At the DLPNO-CCSD(T)/CBS//B3LYP-D4 plus ωB97M-V/SMD solvation level, the aqueous etch step in which F⁻ breaks the Si-O bond of Si(OH)F2-OH (3 additional explicit waters, etchant concentration 1 mol/L, associative mechanism, alternative to the lowest-energy path located) (remark: this method missed its lab check) shows a Gibbs free energy barrier at 25 °C (largest rise from the reactants or any preceding minimum) of 103.0 kJ/mol. According to r2SCAN-D4/SMD//B3LYP-D4, the aqueous cleavage of the Ga-N bond of Ga(OH)F(H2O)-NHGa(OH)2(H2O) (a cluster model of GaN) by water (3 further explicit waters, in pure water, hydrolysis) (remark: this method missed its lab check; the metal has fewer neighbors than in many solids, so may react far more easily than its film; the metal may hold too few waters; ωB97M-V's barriers on metals are below measured ones; forms with a further bridge, which can be much lower, were left out) has a Gibbs free energy barrier at 25 °C (largest rise from the reactants or any preceding minimum) of 54.0 kJ/mol and a log10 of the Eyring rate constant per bond (s⁻¹) in pure water at 25 °C of 3.3. According to LC-ωPBE-D3(BJ)/SMD//B3LYP-D4, Si-Si scission by NH2O⁻(aq) (Si model cluster: SiH2(OH)-SiH3) (microsolvated by 3 extra waters, 1 mol/L etchant, associative route) (remark: this method missed its lab check) has a Gibbs free energy barrier at 25 °C (largest rise from the reactants or any preceding minimum) of 44.5 kJ/mol and a log10 of the Eyring rate constant per bond (s⁻¹) at 25 °C and 1 M etchant of 5.0. At the PBE0-D3(BJ)/SMD//B3LYP-D4 level, the aqueous cleavage of the Si-N bond of SiCl(OH)2-NHSiH3 (a cluster model of nitride with leftover Cl) by H3PO4 with H3O⁺ (3 extra explicit H2O, [preassociated etchant] = 1 M, associative mechanism) (remark: this method missed its lab check; ωB97M-V's Si-N barriers are far below those from measured etch rates) shows a Gibbs free energy barrier at 25 °C (largest rise from the reactants or any preceding minimum) of 36.0 kJ/mol and a log10 of the Eyring rate constant per bond (s⁻¹) at 25 °C and 1 M preassociated etchant of 6.5. At the LC-ωPBE-D3(BJ)/SMD//B3LYP-D4 level, Si–O bond scission in Si(CH3)(OH)2–OSiH3 (low-k SiCOH cluster model) by H3PO4 together with H3O⁺ in water (3 extra explicit H2O, [preassociated etchant] = 1 M, associative mechanism) (remark: this method missed its lab check) shows a Gibbs free energy barrier at 25 °C (largest rise from the reactants or any preceding minimum) of 81.8 kJ/mol and a log10 of the Eyring rate constant per bond (s⁻¹) at 25 °C and 1 M preassociated etchant of -1.5. At the r2SCAN-D4/SMD//B3LYP-D4 level, the aqueous cleavage of the Sc-O bond of Sc(OH)F(H2O)-OSc(OH)2(H2O) (a cluster model of Sc2O3) by HF with H3O⁺ (3 further explicit waters, etchant at 1 mol/L, its parts already together, an alternative to the lowest path found, a path on which the metal first binds the new group) (remark: this method missed its lab check; the metal has fewer neighbors than in many solids, so may react far more easily than its film; the metal may hold too few waters; ωB97M-V's barriers on metals are below measured ones; forms with a further bridge, which can be much lower, were left out) shows a Gibbs free energy barrier at 25 °C (largest rise from the reactants or any preceding minimum) of 49.6 kJ/mol. At the PBE0-D3(BJ)/SMD//B3LYP-D4 level, H3O⁺-assisted cleavage of the Si–O bond by H3PO4 in water for the Si(OH)3-OSiH3 cluster model of SiO2 (microsolvated by 3 additional H2O, c(preassociated etchant) = 1 mol/L, competing associative path, not the lowest path found) (remark: this method missed its lab check) shows a Gibbs free energy barrier at 25 °C (largest rise from the reactants or any preceding minimum) of 78.3 kJ/mol. At the ωB97M-V/C-PCM//B3LYP-D4 level, HO2⁻-driven aqueous oxidation of Si-H in the SiH2(NH2)-H model cluster of hydrogen-rich nitride or polysilazane (3 additional explicit water molecules, 1 M etchant, stepwise oxidation, alternative to the lowest pathway found) (remark: this method missed its lab check; rough, as a constrained structure stands in for a saddle; probably too high, as this functional overestimates saddles with a long O-O bond) shows a Gibbs free energy barrier at 25 °C (largest rise from the reactants or any preceding minimum) of 80.8 kJ/mol. According to r2SCAN-D4/SMD//B3LYP-D4, the wet chemical oxidation of the Si-Ge bond in SiGe (cluster model SiH(GeH3)(OH)-GeH3) by ClO⁻ in water (3 additional explicit water molecules, 1 M etchant, stepwise oxidation, alternative to the lowest pathway found) (remark: this method missed its lab check; only the oxidant's O transfer was searched, and its Cl transfer may be much faster; ωB97M-V's barriers for Ge and SiGe are far above those from measured etch rates) has a Gibbs free energy barrier at 25 °C (largest rise from the reactants or any preceding minimum) of 36.1 kJ/mol. At the ωB97M-V/SMD//B3LYP-D4 level, Ge(GeH3)(SiH3)2-H + HF (Ge-H cleavage in water, SiGe cluster model) (3 extra explicit H2O, [etchant] = 1 M, direct route, no adduct) (remark: this method missed its lab check; ωB97M-V's barriers for Ge and SiGe are far above those from measured etch rates) shows a Gibbs free energy barrier at 25 °C (largest rise from the reactants or any preceding minimum) of 149.5 kJ/mol, a log10 of the Eyring rate constant per bond (s⁻¹) at 25 °C and 1 M etchant of -13.4 and a per-bond log_10(k_TST/L mol⁻¹ s⁻¹) at 25 °C in the dilute limit of -13.4. According to PBE0-D3(BJ)/SMD//B3LYP-D4, the aqueous cleavage of the Si-H bond of Si-H on the dimer of a nine-atom cage cut from Si(100) and capped with H (a cluster model of silicon) by water (helped by NH3) (microsolvated by 3 extra waters, 1 mol/L etchant, associative route) (remark: this method missed its lab check) has a Gibbs free energy barrier at 25 °C (largest rise from the reactants or any preceding minimum) of 97.1 kJ/mol and a log10 of the Eyring rate constant per bond (s⁻¹) at 25 °C and 1 M etchant of -4.2. At the LC-ωPBE-D3(BJ)/SMD//B3LYP-D4 level, the aqueous cleavage of the Si-O bond of Si(OH)2-O in the ring Si(OH)2O(SiH2O)3 (a cluster model of SiO2) by HO2⁻ (keeping its O-O bond) (microsolvated by 3 extra waters, 1 mol/L etchant, associative route) (remark: this method missed its lab check) shows a Gibbs free energy barrier at 25 °C (largest rise from the reactants or any preceding minimum) of 62.7 kJ/mol and a log10 of the Eyring rate constant per bond (s⁻¹) at 25 °C and 1 M etchant of 1.8. At the LC-ωPBE-D3(BJ)/SMD//B3LYP-D4 level, the breaking of the Si–F bond in Si(OH)3-F by aqueous OH⁻ (no further explicit waters, etchant at 1 mol/L, associative path) (remark: this method missed its lab check; with so few waters the barrier may be far off) shows a Gibbs free energy barrier at 25 °C (largest rise from the reactants or any preceding minimum) of 60.0 kJ/mol and a log10 of the Eyring rate constant per bond (s⁻¹) at 25 °C and 1 M etchant of 2.3. According to PBE0-D3(BJ)/SMD//B3LYP-D4, H3PO4-induced Hf–O bond scission in HfF3-OSi(OH)3 (a cluster representing hafnium silicate) in water (3 additional explicit water molecules, 1 M etchant, pathway in which the metal first binds the incoming group) (remark: this method missed its lab check; the metal has fewer neighbors than in many solids, so may react far more easily than its film; the metal may hold too few waters; ωB97M-V's barriers on metals are below measured ones; forms with a further bridge, which can be much lower, were left out) has a Gibbs free energy barrier at 25 °C (largest rise from the reactants or any preceding minimum) of 46.1 kJ/mol and a log10 of the Eyring rate constant per bond (s⁻¹) at 25 °C and 1 M etchant of 4.7. According to ωB97M-V/SMD//B3LYP-D4, the aqueous cleavage of the Ti-N bond of TiF3-NH2 (a cluster model of the oxidised surface of a nitride of Ti) by OH⁻ (3 further explicit waters, etchant at 1 mol/L, hydrolysis) (remark: this method missed its lab check; the metal has fewer neighbors than in many solids, so may react far more easily than its film; the metal may hold too few waters; ωB97M-V's barriers on metals are below measured ones) has a Gibbs free energy barrier at 25 °C (largest rise from the reactants or any preceding minimum) of 29.1 kJ/mol and a log10 of the Eyring rate constant per bond (s⁻¹) at 25 °C and 1 M etchant of 7.7. At the LC-ωPBE-D3(BJ)/SMD//B3LYP-D4 level, the aqueous cleavage of the In-As bond of In(OH)2(H2O)-AsH2 (a cluster model of InAs) by OH⁻ (4 further explicit waters, etchant at 1 mol/L, hydrolysis) (remark: this method missed its lab check; the metal has fewer neighbors than in many solids, so may react far more easily than its film; the metal may hold too few waters; ωB97M-V's barriers on metals are below measured ones) shows a Gibbs free energy barrier at 25 °C (largest rise from the reactants or any preceding minimum) of 105.1 kJ/mol and a log10 of the Eyring rate constant per bond (s⁻¹) at 25 °C and 1 M etchant of -5.6.